At the HSE06 level, Rb3BAs2 (C2/c) shows a min. As–1NN distance of 1.871 Å and a maximum first-shell As–neighbour separation r_max of 1.871 Å.

At the r2SCAN level, In6GaAs3Sb4 (Cm) shows a min. As–1NN distance of 2.492 Å and a maximum first-shell As–neighbour separation r_max of 2.688 Å.

According to r2SCAN, NbAs2 (C2/m) has a min. As–1NN distance of 2.444 Å and a maximum first-shell As–neighbour separation r_max of 3.064 Å.

According to HSE06, GaAl3As2PSb (Pm) has a min. As–1NN distance of 2.452 Å and a maximum first-shell As–neighbour separation r_max of 2.517 Å.